r²SCAN predicts that the (100) surface of ScCuOS (P4/nmm) (12.6 Å film) has an electron affinity of 2.9 eV.
vdW-DF3-opt1 gives the (112̄0) facet of rhombohedral GeMgO₆Y₂ (R3̄) (thickness t = 10.8 Å) an electron affinity of 3.1 eV.